Computed values

r²SCAN+U predicts that CdMn2UO6 [Ibca] has a net spin moment of 0.00 μ_B/atom.